Relaxed structures from a DFT study of these cases:
- the reaction Ru(EtCp)2 → C14H17Ru* + H* (by C-H scission; Ru(EtCp)2 = bis(ethylcyclopentadienyl)ruthenium) at a full inhibitor layer of (dimethylamino)dimethyl(3,3,3-trifluoropropyl)silane (bound by SiMe2(C2H4CF3)(NMe2) → SiC7H15NF3* + ½ H2; 1.9 per nm²) on bare Ru(0001)
- the reaction [C7H15F3NSi]* + Ru(EtCp)2 → EtCp* + [C7H15F3NSi]Ru(EtCp)* (Ru(EtCp)2 = bis(ethylcyclopentadienyl)ruthenium) at a full inhibitor layer of (dimethylamino)dimethyl(3,3,3-trifluoropropyl)silane (bound by SiMe2(C2H4CF3)(NMe2) → SiC7H15NF3* + ½ H2; 1.9 per nm²) on bare Ru(0001)
- bis(ethylcyclopentadienyl)ruthenium adsorbed on a full inhibitor layer of (dimethylamino)dimethyl(3,3,3-trifluoropropyl)silane (bound by SiMe2(C2H4CF3)(NMe2) → SiC7H15NF3* + ½ H2; 1.9 per nm²), less one molecule per cell, on bare Ru(0001)
- the reaction Ru(EtCp)2 → C14H17Ru* + H* (by C-H scission; Ru(EtCp)2 = bis(ethylcyclopentadienyl)ruthenium) at a full inhibitor layer of (dimethylamino)dimethyl(3,3,3-trifluoropropyl)silane (bound by SiMe2(C2H4CF3)(NMe2) → SiC7H15NF3* + ½ H2; 1.9 per nm²), less one molecule per cell, on bare Ru(0001)

They can include metastable forms and reference structures, such as a clean host or a free molecule. Learned potentials proposed many of the starting structures, and made any amorphous part.

A slab (C28F6H48N2Ru101Si2), relaxed in r2SCAN+rVV10 with the first 50 atoms held:
187
Lattice="13.485 0 0 -6.7425 11.6784 0 0 0 27.5" pbc="T T F"
Ru 0 1.557 6
Ru 2.697 1.557 6
Ru 5.394 1.557 6
Ru 8.091 1.557 6
Ru 10.788 1.557 6
Ru -1.349 3.893 6
Ru 1.348 3.893 6
Ru 4.045 3.893 6
Ru 6.742 3.893 6
Ru 9.439 3.893 6
Ru -2.697 6.229 6
Ru 0 6.229 6
Ru 2.697 6.229 6
Ru 5.394 6.229 6
Ru 8.091 6.229 6
Ru -4.046 8.564 6
Ru -1.349 8.564 6
Ru 1.348 8.564 6
Ru 4.045 8.564 6
Ru 6.742 8.564 6
Ru -5.394 10.9 6
Ru -2.697 10.9 6
Ru 0 10.9 6
Ru 2.697 10.9 6
Ru 5.394 10.9 6
Ru 1.348 0.779 8.126
Ru 4.045 0.779 8.126
Ru 6.742 0.779 8.126
Ru 9.439 0.779 8.126
Ru 12.136 0.779 8.126
Ru 0 3.114 8.126
Ru 2.697 3.114 8.126
Ru 5.394 3.114 8.126
Ru 8.091 3.114 8.126
Ru 10.788 3.114 8.126
Ru -1.349 5.45 8.126
Ru 1.348 5.45 8.126
Ru 4.045 5.45 8.126
Ru 6.742 5.45 8.126
Ru 9.439 5.45 8.126
Ru -2.697 7.786 8.126
Ru 0 7.786 8.126
Ru 2.697 7.786 8.126
Ru 5.394 7.786 8.126
Ru 8.091 7.786 8.126
Ru -4.046 10.121 8.126
Ru -1.349 10.121 8.126
Ru 1.348 10.121 8.126
Ru 4.045 10.121 8.126
Ru 6.742 10.121 8.126
Ru 5.399 1.549 10.242
Ru 2.694 1.557 10.216
Ru -1.343 3.89 10.248
Ru 4.042 3.881 10.246
Ru 6.757 3.901 10.246
Ru -2.71 6.228 10.248
Ru -0.01 6.218 10.248
Ru 2.697 6.24 10.244
Ru 5.4 6.235 10.247
Ru -1.334 8.558 10.246
Ru 4.056 8.567 10.244
Ru 6.752 8.567 10.25
Ru -5.402 10.902 10.24
Ru -2.69 10.903 10.234
Ru 8.075 1.545 10.273
Ru 0 1.564 10.253
Ru 10.79 1.559 10.252
Ru 1.345 3.881 10.261
Ru 9.44 3.897 10.251
Ru 8.092 6.24 10.268
Ru -4.05 8.557 10.254
Ru 1.35 8.566 10.251
Ru -0.011 10.905 10.252
Ru 2.681 10.904 10.251
Ru 5.388 10.905 10.256
Ru 1.364 0.764 12.272
Ru 4.013 0.782 12.325
Ru 9.473 0.782 12.304
Ru 12.115 0.774 12.289
Ru 5.443 3.142 12.303
Ru 8.142 3.116 12.285
Ru 10.789 3.109 12.281
Ru 2.671 3.163 12.325
Ru 1.383 5.432 12.326
Ru -1.385 5.451 12.302
Ru 4.082 5.459 12.275
Ru 6.73 5.461 12.293
Ru -2.668 7.808 12.269
Ru 2.757 7.801 12.284
Ru 5.393 7.791 12.277
Ru -1.379 10.12 12.313
Ru 1.308 10.142 12.323
Ru 4.055 10.136 12.283
Ru -4.04 10.152 12.275
Ru 6.719 10.151 12.279
Ru -0.017 3.07 12.403
Ru 9.457 5.469 12.372
Ru 0.091 7.821 12.417
Ru 8.087 7.836 12.396
Ru 6.781 0.785 12.544
H -0.044 6.167 13.302
C 5.709 1.877 14.113
C 2.525 4.383 14.106
H 2.097 5.465 14.083
H 5.622 3.034 14.163
C 4.456 1.121 14.367
C 0.401 8.382 14.392
H 3.529 4.608 14.516
C 9.746 5.643 14.509
H 3.255 9.69 14.486
H 8.361 2.722 14.576
H -4.599 10.056 14.573
H 12.558 0.964 14.686
H 3.628 1.742 14.702
H 11.357 2.948 14.739
H 7.163 4.589 14.729
H 6.068 5.926 14.73
N 8.048 8.116 14.7
Ru -0.216 10.491 14.674
H 0.845 0.93 14.751
N -0.027 2.876 14.768
H -2.768 6.09 14.76
H -1.773 8.028 14.771
H 3.228 7.964 14.799
H 6.595 9.652 14.752
H 9.487 0.545 14.937
H 9.774 4.617 14.904
H 5.928 8.019 14.867
H -3.42 8.764 14.865
C 6.754 1.359 15.003
H -1.344 4.51 15.035
C -0.043 1.447 15.132
C -0.853 8.473 15.114
C -4.421 9.104 15.109
C 6.763 8.652 15.179
C 2.9 8.934 15.21
C 4.853 0.055 15.324
C -1.295 3.447 15.256
C 6.839 5.439 15.346
C 1.406 8.94 15.298
C 8.015 2.066 15.398
Si 8.403 6.49 15.427
Si 1.419 3.75 15.452
C 9.151 1.139 15.799
H 0.334 5.967 15.808
C 6.118 0.43 15.904
H -2.649 11.201 15.888
H -0.101 1.307 16.222
H 2.397 1.596 16.234
H 10.003 1.701 16.186
H 7.783 2.728 16.245
H -4.484 9.319 16.185
H -1.419 3.292 16.339
H 6.766 8.743 16.274
H 5.636 3.939 16.36
C 0.813 5.218 16.444
F 4.217 6.162 16.365
C -0.651 9.136 16.352
H 4.663 9.091 16.45
C 3.586 9.197 16.544
C 0.735 9.416 16.454
H 8.822 0.44 16.571
C 2.342 2.608 16.64
C 6.181 4.859 16.602
H 3.379 2.961 16.685
H 6.45 0.281 16.926
H 1.688 5.696 16.897
H 3.388 10.215 16.887
H -1.407 9.377 17.087
H 0.12 4.962 17.248
C 5.169 5.765 17.241
C 8.911 6.78 17.216
H -3.582 7.236 17.262
H 3.248 8.502 17.314
H 1.207 9.907 17.292
H 6.904 4.602 17.38
H 8.986 5.817 17.73
F 5.712 6.887 17.754
H 8.221 7.402 17.79
H 0.709 2.35 18.084
C 1.785 2.544 18.062
F 2.19 0.223 18.311
F 4.521 5.147 18.254
H 1.958 3.476 18.603
C 2.429 1.44 18.857
F 3.769 1.573 18.927
F 1.968 1.394 20.122

A slab (C28F6H48N2Ru101Si2), relaxed in r2SCAN+rVV10 with the first 50 atoms held:
187
Lattice="13.485 0 0 -6.7425 11.6784 0 0 0 27.5" pbc="T T F"
Ru 0 1.557 6
Ru 2.697 1.557 6
Ru 5.394 1.557 6
Ru 8.091 1.557 6
Ru 10.788 1.557 6
Ru -1.349 3.893 6
Ru 1.348 3.893 6
Ru 4.045 3.893 6
Ru 6.742 3.893 6
Ru 9.439 3.893 6
Ru -2.697 6.229 6
Ru 0 6.229 6
Ru 2.697 6.229 6
Ru 5.394 6.229 6
Ru 8.091 6.229 6
Ru -4.046 8.564 6
Ru -1.349 8.564 6
Ru 1.348 8.564 6
Ru 4.045 8.564 6
Ru 6.742 8.564 6
Ru -5.394 10.9 6
Ru -2.697 10.9 6
Ru 0 10.9 6
Ru 2.697 10.9 6
Ru 5.394 10.9 6
Ru 1.348 0.779 8.126
Ru 4.045 0.779 8.126
Ru 6.742 0.779 8.126
Ru 9.439 0.779 8.126
Ru 12.136 0.779 8.126
Ru 0 3.114 8.126
Ru 2.697 3.114 8.126
Ru 5.394 3.114 8.126
Ru 8.091 3.114 8.126
Ru 10.788 3.114 8.126
Ru -1.349 5.45 8.126
Ru 1.348 5.45 8.126
Ru 4.045 5.45 8.126
Ru 6.742 5.45 8.126
Ru 9.439 5.45 8.126
Ru -2.697 7.786 8.126
Ru 0 7.786 8.126
Ru 2.697 7.786 8.126
Ru 5.394 7.786 8.126
Ru 8.091 7.786 8.126
Ru -4.046 10.121 8.126
Ru -1.349 10.121 8.126
Ru 1.348 10.121 8.126
Ru 4.045 10.121 8.126
Ru 6.742 10.121 8.126
Ru 2.697 1.548 10.231
Ru 5.399 1.551 10.24
Ru 4.061 3.895 10.233
Ru 6.759 3.9 10.247
Ru -2.71 6.227 10.249
Ru -0.01 6.218 10.231
Ru 5.401 6.232 10.249
Ru -1.334 8.556 10.244
Ru 4.058 8.563 10.243
Ru 6.751 8.565 10.25
Ru -5.401 10.9 10.246
Ru -2.688 10.902 10.235
Ru 8.075 1.546 10.271
Ru -0.004 1.564 10.254
Ru 10.79 1.557 10.251
Ru -1.342 3.892 10.251
Ru 1.332 3.896 10.252
Ru 9.442 3.896 10.254
Ru 2.684 6.234 10.258
Ru 8.093 6.238 10.268
Ru -4.049 8.557 10.253
Ru 1.348 8.565 10.251
Ru -0.011 10.906 10.254
Ru 2.68 10.905 10.251
Ru 5.388 10.904 10.254
Ru 1.347 0.749 12.278
Ru 4.017 0.77 12.332
Ru 9.474 0.782 12.304
Ru 12.109 0.767 12.289
Ru 2.709 3.129 12.251
Ru 5.449 3.146 12.306
Ru 8.146 3.113 12.287
Ru 10.798 3.106 12.281
Ru -1.367 5.453 12.301
Ru 4.055 5.478 12.29
Ru 6.735 5.459 12.297
Ru -2.664 7.802 12.267
Ru 2.753 7.8 12.285
Ru 5.398 7.78 12.276
Ru -4.035 10.144 12.275
Ru -1.369 10.113 12.312
Ru 1.304 10.148 12.323
Ru 4.058 10.136 12.284
Ru 6.713 10.145 12.279
Ru -0.012 3.08 12.4
Ru 1.411 5.38 12.372
Ru 9.459 5.464 12.368
Ru 0.105 7.815 12.409
Ru 8.092 7.831 12.395
Ru 6.771 0.792 12.546
H 0.001 6.179 13.295
C 5.679 1.877 14.118
H 2.974 3.493 14.087
C 2.492 4.548 14.07
H 5.583 3.036 14.171
C 4.425 1.114 14.385
C 0.441 8.444 14.361
H 3.288 9.74 14.433
H 3.326 5.163 14.477
C 9.757 5.611 14.503
H -4.551 10.058 14.544
H 8.332 2.731 14.577
H -0.238 0.848 14.717
H 1.479 1.301 14.653
N 8.086 8.122 14.689
H 6.645 9.67 14.719
Ru -0.198 10.543 14.673
H 3.612 1.724 14.786
H 11.549 2.417 14.827
N 0.103 2.929 14.76
H 7.135 4.597 14.816
H -2.742 6.025 14.758
H 6.076 5.959 14.79
H 3.277 8.022 14.802
H -1.727 8.067 14.75
H -3.377 8.757 14.836
H 9.75 4.582 14.893
H 5.966 8.045 14.881
C 6.725 1.375 15.021
H 9.473 0.591 15.057
C 0.508 1.55 15.106
H -1.604 4.134 15.101
C -0.811 8.523 15.089
C -4.375 9.106 15.082
C 6.809 8.678 15.169
C 2.941 9.003 15.182
C 4.846 0.047 15.334
C -1.254 3.127 15.31
C 1.447 8.999 15.27
C 7.972 2.107 15.417
Si 1.259 4.18 15.41
C 6.849 5.478 15.406
Si 8.438 6.497 15.426
H -0.367 6.068 15.454
C 6.095 0.451 15.928
C 9.103 1.21 15.885
H -2.647 11.174 15.889
C 0.334 5.608 16.148
H 0.588 1.402 16.191
H 7.712 2.803 16.228
H -4.429 9.328 16.157
H 9.934 1.798 16.279
H 6.825 8.797 16.26
C -0.607 9.166 16.335
H -1.276 2.951 16.396
H 1.054 6.38 16.437
H 4.71 9.24 16.397
C 0.777 9.458 16.434
H 2.691 2.455 16.477
H 5.624 4.066 16.522
F 4.262 6.296 16.5
C 3.631 9.323 16.501
H 8.76 0.538 16.675
C 6.214 4.971 16.706
C 2.245 3.392 16.823
H 3.411 10.345 16.814
H 6.428 0.299 16.949
H 3.087 4.066 17.008
H -0.213 5.304 17.044
H -1.359 9.39 17.077
C 9.006 6.802 17.195
H -3.482 7.251 17.199
C 5.263 5.941 17.345
H 3.319 8.643 17.295
H 1.247 9.946 17.273
H 6.956 4.718 17.467
H 9.096 5.842 17.712
F 5.855 7.088 17.738
H 8.342 7.433 17.789
H 0.544 2.666 18.008
C 1.512 3.157 18.143
F 4.674 5.417 18.438
F 2.492 1.042 18.557
H 1.326 4.097 18.667
C 2.295 2.276 19.079
F 3.514 2.776 19.358
F 1.658 2.102 20.255
